{"formula": "copper zinc zirconium selenide (Cu2ZnZrSe4)", "sg": "I-42m", "case": "+1.5% shear strain between [001] and [100]", "xc": "LDA", "energy relative to the unstrained cell [meV/atom]": 0.173, "shear stress [GPa]": 0.167}